DFT results

(001)-oriented δ-strontium metasilicate surface | r2SCAN | ionization potential (IP): 6.00 eV
(110)-oriented c-sodium tetraselenophosphate surface | r2SCAN+rVV10 | ionization potential (IP): 4.29 eV
(110)-oriented half-Heusler ScRhTe surface | r2SCAN+rVV10 | ionization potential (IP): 3.64 eV
RbBiO2 [C2/c], (010) surface | r2SCAN | ionization potential (IP): 3.85 eV